| compound | symmetry | method | remark | result |
|---|---|---|---|---|
| Pb6HgSTe6 | R3m | GFN1-xTB (tight binding) | - | mean atomic volume 29 A^3/atom |
| CrRh | P4/mmm | MACE-MPA-0 (machine-learned potential) | without LO-TO splitting | highest phonon wavenumber at q = 0 (without LO–TO splitting) 185 cm-1 |